{"compound": "triclinic Pt2TeSCl4", "space_group": "P1", "method": "HSE06", "remark": "doubtful: it includes the strain energy of another functional's geometry", "ΔH_mix relative to PtTeCl2 (P-1) and PtSCl2 (P-1) [meV atom⁻¹]": 10.68}